DFT results

| Compound | Symmetry | Functional | Remark | Result |
|---|---|---|---|---|
| ordered W0.5Mo0.5Se2 | P-6m2, no. 187 | r2SCAN+D3(BJ) | - | shear modulus (Hill average) 37.74 GPa; Young's modulus (Hill average) 91.35 GPa; elastic constant C11 195.3 GPa; elastic constant C12 43.89 GPa; elastic constant C13 11.17 GPa; elastic constant C33 52.56 GPa |
| zinc-blende Si0.5Ge0.5 | - | GFN1-xTB (tight binding) | - | shear modulus (Hill average) 39.45 GPa; Young's modulus (Hill average) 101.0 GPa; energy of mixing from Si and Ge in the Fd-3m structure -50.91 meV/atom; Poisson's ratio (Hill average) 0.280; longitudinal speed of sound in a polycrystal 5.977 km/s; transverse speed of sound in a polycrystal 3.304 km/s |
| GaAl4N5 | C2/m | SevenNet-0 (machine-learned potential) | - | shear modulus (Hill average) 155.4 GPa; Young's modulus (Hill average) 389.4 GPa |
| Al8Te2Se3S3 | P3m1 | PET-OMat-S+D3(BJ) (machine-learned potential) | - | shear modulus (Hill average) 17.02 GPa; Young's modulus (Hill average) 42.89 GPa; elastic constant C11 86.95 GPa; elastic constant C12 20.48 GPa; elastic constant C13 10.80 GPa; elastic constant C33 36.34 GPa |
| Ca3Ag3As2P | P-62m, no. 189 | RPBE | doubtful | shear modulus (Hill average) 35.75 GPa; Young's modulus (Hill average) 88.56 GPa; elastic constant C11 102.8 GPa; elastic constant C12 33.88 GPa; elastic constant C13 32.38 GPa; elastic constant C33 105.5 GPa |
| Cu2NiSn | Pmn21 | MACE-MPA-0 (machine-learned potential) | - | shear modulus (Hill average) 44.02 GPa; Young's modulus (Hill average) 118.3 GPa |
| ordered InAs0.5Sb0.5 | P3m1, no. 156 | PET-OMAD-S (machine-learned potential) | - | shear modulus (Hill average) 19.94 GPa; Young's modulus (Hill average) 52.15 GPa; elastic constant C11 71.32 GPa; elastic constant C12 34.52 GPa; elastic constant C13 26.83 GPa; elastic constant C33 87.69 GPa |
| Al2InGaAs2Sb2 | Pmm2, no. 25 | PET-MAD-S 1.6 (machine-learned potential) | - | shear modulus (Hill average) 29.58 GPa; Young's modulus (Hill average) 75.32 GPa; highest zone-centre vibration of the computed cell 334.7 cm⁻¹; energy of mixing from In3GaAs2Sb2 and Al3GaAs2Sb2 in the Pmm2 structure 6.321 meV/atom; Poisson's ratio (Hill average) 0.273; Vickers hardness (empirical estimate) 4.466 GPa |
| BaSrBi5Sb | P4/mmm | MACE-MPA-0 (machine-learned potential) | - | shear modulus (Hill average) 12.49 GPa; Young's modulus (Hill average) 34.13 GPa; elastic constant C11 53.42 GPa; elastic constant C12 39.49 GPa; elastic constant C13 35.94 GPa; elastic constant C33 54.11 GPa |
| AlGa2P2As | Imm2, no. 44 | GFN1-xTB (tight binding) | - | shear modulus (Hill average) 34.53 GPa; Young's modulus (Hill average) 87.25 GPa |
| CaSbAsO6 | P312, no. 149 | PBEsol | - | shear modulus (Hill average) 58.99 GPa; Young's modulus (Hill average) 150.9 GPa; highest zone-centre vibration of the computed cell 683.4 cm⁻¹; energy of mixing from CaSb2O6 and CaAs2O6 in the P-31m structure 14.71 meV/atom; Poisson's ratio (Hill average) 0.280; longitudinal speed of sound in a polycrystal 6.260 km/s |
| In3TeSeS | P3m1, no. 156 | PET-OMat-S (machine-learned potential) | - | shear modulus (Hill average) 14.87 GPa; Young's modulus (Hill average) 39.78 GPa; elastic constant C11 65.78 GPa; elastic constant C12 32.75 GPa; elastic constant C13 32.84 GPa; elastic constant C33 45.64 GPa |
| AlIn2Ga2P3As2 | Cm, no. 8 | PET-OMat-S (machine-learned potential) | - | shear modulus (Hill average) 36.22 GPa; Young's modulus (Hill average) 91.10 GPa; highest zone-centre vibration of the computed cell 402.0 cm⁻¹; energy of mixing from In3Ga2P3As2 and Al3Ga2P3As2 in the Cm structure 5.179 meV/atom |
| In4GaSb3P2 | Imm2, no. 44 | PET-OMAD-S (machine-learned potential) | - | shear modulus (Hill average) 23.18 GPa; Young's modulus (Hill average) 60.29 GPa; highest zone-centre vibration of the computed cell 326.4 cm⁻¹; energy of mixing from In4GaP5 and In4GaSb5 in the Imm2 structure 20.03 meV/atom |
| Ta5NbCN2 | P1 | MACE-MPA-0 (machine-learned potential) | - | shear modulus (Hill average) 108.7 GPa; Young's modulus (Hill average) 289.4 GPa; highest zone-centre vibration of the computed cell 630.4 cm⁻¹; energy of mixing from Ta5NbN3 and Ta5NbC3 in the Cm structure 12.76 meV/atom; Poisson's ratio (Hill average) 0.332; longitudinal speed of sound in a polycrystal 5.572 km/s |
| ZrSn3Se8 | P-3m1, no. 164 | optB88-vdW | doubtful | shear modulus (Hill average) 15.38 GPa; Young's modulus (Hill average) 39.85 GPa; elastic constant C11 86.29 GPa; elastic constant C12 29.50 GPa; elastic constant C13 18.11 GPa; elastic constant C33 30.84 GPa |